{"compound": "amorphous Na2Si2O5 with one added Ag atom", "system": "net charge 0, mean of the cells", "method": "HSE06 on r2SCAN geometries", "remark": "not checked against measurements; a learned potential made the glass; an electronic state is unsure", "barrier to migrate 10 Å from its lowest site [eV]": 1.09}